First-principles data

HSE06 + SOC run on Mg2Ge2As3P [No. 5], free carriers (electrons) finished: max. power factor/τ (T = 300 K) = 23 ×10¹⁰ W/(m K² s), max. power factor/τ (T = 600 K) = 66 ×10¹⁰ W/(m K² s), max. power factor/τ (T = 900 K) = 100 ×10¹⁰ W/(m K² s)
r2SCAN + SOC run on TlBiS2 [R-3m], electrons (remark: The undoped crystal's own electrons and holes change the coefficient by 10 μV/K or more up to 10¹⁹ per cm³ at 600 K and up to 10¹⁹ at 900 K, and the second set's often at heavier doping and lower temperature too. Those values hang on the gap, and on giving electrons and holes the same relaxation time. r2SCAN usually makes a gap too narrow. HSE06 gives these bands a gap of 0.27 eV) finished: max. power factor/τ (T = 300 K) = 5.2 ×10¹⁰ W/(m K² s), max. power factor/τ (T = 600 K) = 20 ×10¹⁰ W/(m K² s), max. power factor/τ (T = 900 K) = 42 ×10¹⁰ W/(m K² s)
HSE06 + SOC run on GeSe [R-3m], holes finished: max. power factor/τ (T = 300 K) = 4.8 ×10¹⁰ W/(m K² s), max. power factor/τ (T = 600 K) = 13 ×10¹⁰ W/(m K² s), max. power factor/τ (T = 900 K) = 22 ×10¹⁰ W/(m K² s)
r2SCAN + SOC run on InAsF6 [R-3], holes (remark: The holes are so heavy that they may hop rather than move in bands, which the calculation assumes) finished: max. power factor/τ (T = 300 K) = 21 ×10¹⁰ W/(m K² s), max. power factor/τ (T = 600 K) = 28 ×10¹⁰ W/(m K² s), max. power factor/τ (T = 900 K) = 30 ×10¹⁰ W/(m K² s)